Calculated properties

α-cristobalite SiO2(101) surface with 4.9 single silanol groups/nm², reaction O-H* + AlMe2Cl → O-AlMe2* + HCl (first ligand exchange), 1.63 nm² cell by transition-state theory on HSE06-D3(BJ)//r2SCAN+rVV10 with a CCSD(T) cluster correction (remark: r2SCAN+rVV10 missed its lab check on barriers; this method's largest rise lies between other states) => log10 of the reaction rate per free site (s⁻¹) from the gas phase at 1 Torr and 400 °C 4.4, log10(k_f/s⁻¹) at 100 °C starting from the adsorbed pre-reaction complex 3.5, log10(k_f/s⁻¹) at 200 °C starting from the adsorbed pre-reaction complex 5.4, log10(k_f/s⁻¹) at 300 °C starting from the adsorbed pre-reaction complex 6.6, log10(k_f/s⁻¹) at 400 °C starting from the adsorbed pre-reaction complex 7.5
hydrogen-terminated germanium (111) with one Ge-H bond per top-layer atom, etch step (*Ge)GeHCl2 + H2O(g) → *GeH + GeHCl2(OH)(g) (H2O breaking the last Ge-Ge back bond), 1.25 nm² cell by transition-state theory on HSE06-D3(BJ)//r2SCAN+rVV10 (remark: r2SCAN+rVV10 missed its lab check on barriers) => log10 of the reaction rate per free site in s⁻¹ from the gas phase at 1 Torr and 25 °C -27.5, log10 of the reaction rate per free site in s⁻¹ from the gas phase at 1 Torr and 250 °C -14.8, log10 of the reaction rate per free site in s⁻¹ from the gas phase at 1 Torr and 600 °C -8.0, log₁₀[k(25 °C)/s⁻¹] for reaction from the adsorbed complex -22.1, log₁₀[k(250 °C)/s⁻¹] for reaction from the adsorbed complex -8.2